Task: estimate the AM05 result for Co4VZr in F-43m (remark: doubtful).
Answer: near-Fermi-level density of states (DOS, window half-width ≈ 0.4 eV) 1.680 states/eV per atom, spin polarization near the Fermi level -34.78 % and maximum local spin moment 1.200 Bohr magnetons

Q: What does GGA-PBEsol give for In4CuAu in P4/mmm?
A: The near-Fermi-level density of states (DOS, window half-width ≈ 0.4 eV) is 0.312 states/eV per atom.

Q: What does HSEsol give for a neutral Sn vacancy (site 2 of 3) in Sr2Zn5Sn3 in P4mm (30-atom cell)?
A: The near-Fermi-level density of states (DOS, window half-width ≈ 0.4 eV) is 0.277 states/eV per atom.

Task: estimate the BEEF-vdW result for Sn5Ge2Si5 in Pm.
Answer: near-Fermi-level density of states (DOS, window half-width ≈ 0.4 eV) 0.110 states/eV per atom

Task: estimate the SOGGA result for In2Pd9Y in P4/mmm.
Answer: near-Fermi-level density of states (DOS, window half-width ≈ 0.4 eV) 0.743 states/eV per atom

Q: What does GGA-PBEsol give for a neutral native indium interstitial in ordered In1.5Al2.5N3P in P3m1 (64-atom supercell)?
A: The near-Fermi-level density of states (DOS, window half-width ≈ 0.4 eV) is 0.077 states/eV per atom.

Q: What does r2SCAN+rVV10 give for a platinum substitutional on iridium in Rh3Ir3Mo2 in P-6m2 (sublattice concentration 1/9)?
A: The near-Fermi-level density of states (DOS, window half-width ≈ 0.4 eV) is 0.733 states/eV per atom.

Task: estimate the HSE result for ordered Hf0.25Zr0.75P in Pm-3m.
Answer: near-Fermi-level density of states (DOS, window half-width ≈ 0.4 eV) 0.370 states/eV per atom

Task: estimate the LDA result for SnNi8La3 in Cm.
Answer: near-Fermi-level density of states (DOS, window half-width ≈ 0.4 eV) 0.775 states/eV per atom

Q: What does r2SCAN+rVV10 give for Ta4Cr3C7 in R3?
A: The near-Fermi-level density of states (DOS, window half-width ≈ 0.4 eV) is 0.263 states/eV per atom, the spin polarization near the Fermi level is 12.36 % and the maximum local spin moment is 2.356 Bohr magnetons.

Q: What does HSE give for a neutral vacancy on the ruthenium sublattice (site 3 of 3) in Al6CoRu5 in P4/mmm (24-atom supercell)?
A: The near-Fermi-level density of states (DOS, window half-width ≈ 0.4 eV) is 0.440 states/eV per atom.

Q: What does HSE give for a gallium substitutional on germanium in NiCaGe in P4/nmm (sublattice concentration 1/8)?
A: The near-Fermi-level density of states (DOS, window half-width ≈ 0.4 eV) is 0.516 states/eV per atom.